ferroelectric Pca2_1 Hf$_{0.5}$Zr$_{0.5}$O$_{2}$(001) film sandwiched between O-terminated RuO$_{2}$(100) electrodes under short-circuit conditions, 8 cation planes thick, ordered alloy, rutile RuO2 strained to fit the film, abrupt single-domain model, polarization counted from cubic fluorite, with 1/2 O removed for each outermost cation at its top interface, polarized away from the top interface by PBEsol on r²SCAN+rVV10 geometries (remark: not checked against measurements; sensitive to spin) -> electric field across the film thickness (negative when opposing the polarisation) -2.0 MV/cm
ferroelectric Pca2_1 ZrO$_{2}$(001) film sandwiched between Ta-terminated TaN(111) electrodes under short-circuit conditions, 8 cation layers, rock-salt TaN strained to match the film, abrupt interfaces, single domain, polarization referenced to cubic fluorite by PBEsol on r²SCAN+rVV10 geometries (remark: not checked against measurements; an electrode reconstructed) -> electric field across the film thickness (negative when opposing the polarisation) 3.9 MV/cm
a shorted capacitor of polar (Pca21) Hf0.5Zr0.5O2 (001) between Ti-ended TiN(111) electrodes, 8 cation planes thick, ordered alloy, rock-salt TiN strained to fit the film, single domain, polarization counted from cubic fluorite, with Al in place of all the outermost cations and 1/2 O removed for each outermost cation at its top interface, polarized toward the top interface by PBEsol on r²SCAN+rVV10 geometries (remark: not checked against measurements; an interface reacted) -> electric field across the film thickness (negative when opposing the polarisation) -1.5 MV/cm
a shorted capacitor of polar (Pca21) Hf0.5Zr0.5O2 (111) between Ir(111) electrodes, 6 cation planes thick, ordered alloy, fcc Ir strained to fit the film, abrupt single-domain model, polarization counted from cubic fluorite, with 1/2 F added for each outermost cation at its top interface, polarized toward the top interface by LDA on r²SCAN+rVV10 geometries (remark: not checked against measurements) -> electric field across the film thickness (negative when opposing the polarisation) 1.6 MV/cm